monoclinic Ga2S3 (space group Cc) was studied in GW (G₀W₀@r2SCAN), where its theoretical minimum vertical gap between the valence and conduction bands equals 3.51 eV, its Z_VBM equals 0.76, its quasiparticle renormalization factor Z at the CBM equals 0.80, its theoretical E_g^SOC equals 3.51 eV and its theoretical smallest same-k valence-to-conduction gap with SOC equals 3.51 eV. Experiment gives Ga2S3 (Cc) a band gap of 3.2 eV and a band gap of 2.8 eV.
Within r2SCAN meta-GGA, orthorhombic Ga2Se2S (space group Imm2) is found to have a r2SCAN E_g w/o SOC of 1.84 eV.